DFT results

r2SCAN meta-GGA run on MgI2, neutral magnesium monovacancy (VMg) in a sheet, 36-atom cell finished: net spin moment of the cell = 2 μB, largest spin moment on one atom = 0.153 μB
GGA-PBE run on ordered In0.5Ga0.25Al0.25N [I-4], neutral aluminum monovacancy (VAl), 32-atom cell finished: net spin moment of the cell = 3 μB, largest spin moment on one atom = 0.731 μB
GGA-PBEsol run on monoclinic NaOH [P21/m], chlorine-on-oxygen substitution (ClO), 1 in 8 (remark: doubtful) finished: net spin moment of the cell = 0.125 μB, largest spin moment on one atom = 0.002 μB
PBEsol+D3(BJ) run on double perovskite LaNaCs2Cl6, strontium-on-sodium substitution (SrNa), 1 in 4 (remark: doubtful: the moment doesn't fit the electron count, so bands are partly filled on this k-mesh) finished: net spin moment of the cell = 0.562 μB, largest spin moment on one atom = 0.091 μB
WC run on Zr3SiO8 [Cmmm], neutral zirconium monovacancy (VZr) (site 1 of 2), 24-atom cell finished: net spin moment of the cell = 3.927 μB, largest spin moment on one atom = 0.840 μB
SCAN run on ordered Sn0.5Ge1.5SiN4 [Pm], carbon-on-nitrogen substitution (CN) (site 1 of 8), 6.25% C finished: net spin moment of the cell = 1 μB, largest spin moment on one atom = 0.404 μB
vdW-DF-cx run on CaPtO3 [Cmcm], neutral Ca-on-Pt antisite, 30-atom cell finished: net spin moment of the cell = 1.981 μB, largest spin moment on one atom = 0.257 μB
GGA-PBE run on Si2GeO6 [C2], nitrogen-on-oxygen substitution (NO) (site 1 of 3), 4.17% N finished: net spin moment of the cell = 1 μB, largest spin moment on one atom = 0.542 μB
GGA-PBEsol run on Co6WTa [P4/mmm], neutral cobalt monovacancy (VCo) (next to 8 Co and 4 Ta), under -3.6% of biaxial strain in the (001) plane, 32-atom cell (remark: doubtful) finished: net spin moment of the cell = 3.718 μB
GGA-PBE run on ordered W0.75Mo0.25O3 [P4], neutral interstitial hydrogen (H_i), 32-atom cell finished: net spin moment of the cell = 1 μB, largest spin moment on one atom = 0.713 μB
WC run on ordered Mg0.5Zn0.5O [R-3m], neutral zinc monovacancy (VZn), 28-atom cell (remark: doubtful: the moment doesn't fit the electron count, so bands are partly filled on this k-mesh) finished: net spin moment of the cell = 1.877 μB, largest spin moment on one atom = 0.134 μB
DFT-LDA run on Y4AsO4Cl [P2/m], N substituting for O (site 1 of 2), 12.5% N (remark: doubtful) finished: net spin moment of the cell = 0.025 μB, largest spin moment on one atom = 0.007 μB
r2SCAN+D3(BJ) run on ordered Ge0.5Si2.5N4 [Pm], antimony-on-silicon substitution (SbSi) (site 5 of 5), 20% Sb finished: net spin moment of the cell = 0.998 μB, largest spin moment on one atom = 0.285 μB
GGA-PBEsol run on ordered In0.5Ga0.5S, lead-on-gallium substitution (PbGa) in a sheet, 1 in 9 (remark: doubtful) finished: net spin moment of the cell = 0.500 μB, largest spin moment on one atom = 0.049 μB
GGA-PBEsol run on AlGa4In2P7 [Imm2], neutral phosphorus monovacancy (VP) (site 4 of 7), 28-atom cell (remark: doubtful) finished: net spin moment of the cell = 0.156 μB, largest spin moment on one atom = 0.009 μB
r2SCAN meta-GGA run on Ti2MnCdO6 [Pc], neutral titanium on the cadmium site (TiCd), 40-atom cell (remark: not the ground state) finished: net spin moment of the cell = 21.92 μB, largest spin moment on one atom = 4.120 μB
GGA-PBEsol run on PbNi4Hf4Si3 [P-43m], neutral nickel on the hafnium site (NiHf) (site 2 of 2), 24-atom cell (remark: doubtful: the moment doesn't fit the electron count, so bands are partly filled on this k-mesh) finished: net spin moment of the cell = 2.166 μB, largest spin moment on one atom = 0.766 μB
PBEsol+D3(BJ) run on LaCsNF [R3m], sulfur-on-nitrogen substitution (SN), 1 in 7 (remark: doubtful) finished: net spin moment of the cell = 0.488 μB, largest spin moment on one atom = 0.013 μB
r2SCAN meta-GGA run on zinc blende ZnS, neutral zinc monovacancy (VZn), 32-atom cell (remark: doubtful: the moment doesn't fit the electron count, so bands are partly filled on this k-mesh) finished: net spin moment of the cell = 0.889 μB, largest spin moment on one atom = 0.099 μB
rev-vdW-DF2 run on Sc2Ge2Te5 [P-3m1], aluminum-on-germanium substitution (AlGe), 1 in 8 (remark: doubtful: the moment doesn't fit the electron count, so bands are partly filled on this k-mesh) finished: net spin moment of the cell = 0.555 μB, largest spin moment on one atom = 0.056 μB
GGA-PBE run on marcasite-type FeSe2, iodine-on-selenium substitution (ISe), 1 in 16 (remark: doubtful) finished: net spin moment of the cell = 0.988 μB, largest spin moment on one atom = 0.187 μB
GGA-PBE run on Al2Ga3ScN6 [Cm], neutral nitrogen monovacancy (VN) (site 1 of 6), 36-atom cell (remark: doubtful: the moment doesn't fit the electron count, so bands are partly filled on this k-mesh) finished: net spin moment of the cell = 0.543 μB, largest spin moment on one atom = 0.065 μB
r2SCAN+rVV10 run on ordered Sn0.5Si0.5S2 [P-4m2], neutral silicon monovacancy (VSi), 24-atom cell (remark: doubtful: the moment doesn't fit the electron count, so bands are partly filled on this k-mesh) finished: net spin moment of the cell = 3.81 μB, largest spin moment on one atom = 0.478 μB
r2SCAN meta-GGA run on ordered Al0.5In0.5CuO2 [P-3m1], neutral indium monovacancy (VIn), 32-atom cell finished: net spin moment of the cell = 3 μB, largest spin moment on one atom = 0.244 μB
HSE06 hybrid DFT run on MnVO4 [Cmmm], neutral Mn-on-V antisite, 24-atom cell finished: net spin moment of the cell = 18 μB, largest spin moment on one atom = 2.662 μB
LAK run on TiO2 [Pnma], niobium-on-titanium substitution (NbTi), 1 in 8 (remark: doubtful: the moment doesn't fit the electron count, so bands are partly filled on this k-mesh) finished: net spin moment of the cell = 0.743 μB, largest spin moment on one atom = 0.177 μB
GGA-PBE run on CuCrS2 [R3m], Al substituting for Cr, 1 in 7 finished: net spin moment of the cell = 18 μB, largest spin moment on one atom = 3.034 μB
r2SCAN meta-GGA run on TiSiC2 [P1], neutral Si vacancy (site 2 of 4), 48-atom cell (remark: doubtful: the moment doesn't fit the electron count, so bands are partly filled on this k-mesh) finished: net spin moment of the cell = 1.663 μB, largest spin moment on one atom = 0.434 μB
PBE+D3(BJ) run on ordered WS1.25Se0.75 [Cm], antimony-on-tungsten substitution (SbW) (site 2 of 4), 12.5% Sb (remark: doubtful: the moment doesn't fit the electron count, so bands are partly filled on this k-mesh) finished: net spin moment of the cell = 0.623 μB, largest spin moment on one atom = 0.134 μB
DFT-LDA run on MgZnF4 [Cmmm], neutral Mg vacancy, under -2% of biaxial strain in the (001) plane ({001} on the underlying tetragonal axes), 24-atom cell finished: net spin moment of the cell = 2 μB, largest spin moment on one atom = 0.239 μB
PBE+D3(BJ) run on Al3Ga2InN6 [P3m1], magnesium-on-aluminum substitution (MgAl) (site 1 of 3), 11.1% Mg (remark: doubtful: the moment doesn't fit the electron count, so bands are partly filled on this k-mesh) finished: net spin moment of the cell = 0.752 μB, largest spin moment on one atom = 0.037 μB
rev-vdW-DF2 run on Janus SnSSe, arsenic-on-selenium substitution (AsSe), 16.7% As (remark: doubtful: the moment doesn't fit the electron count, so bands are partly filled on this k-mesh) finished: net spin moment of the cell = 0.743 μB, largest spin moment on one atom = 0.128 μB